V5Mn3 [P4/mmm] was studied in r2SCAN, where its V 3d PDOS per atom integrated over occupied states equals 4.0, its normalized first moment of the occupied V 3d projected density of states about E_F equals -1.78 eV, its Mn 3d PDOS per atom integrated over occupied states equals 5.9 and its normalized first moment of the occupied Mn 3d projected density of states about E_F equals -2.20 eV.
Within r2SCAN, Dy3Ni6Ga2 [Im-3m] is found to have a Ga 4p PDOS per atom integrated over occupied states of 2.5 and a normalized first moment of the occupied Ga 4p projected density of states about E_F of -3.31 eV.